Task: estimate the r2SCAN+rVV10 result for CH₄ on am-Al₂O₃ with a surface OH concentration of 7.2×10¹⁴ cm⁻² (intact molecule, surface coverage 0.90 nm^-2) (remark: not checked against measurements; one small patch, and a learned potential made the glass; the surface is metastable, as it has a lower form).
Answer: adsorption energy (negative if bound) -0.22 eV

Q: What does ωB97M-V//ωB97X-D3(BJ) give for the dipolar dissociation (DD) channel e⁻ + AlCl(NCO) → [NCO]⁻ + [AlCl]⁺ + e⁻ (gas phase) (remark: not checked against measurements)?
A: The thermochemical threshold at 0 K is 8.75 eV.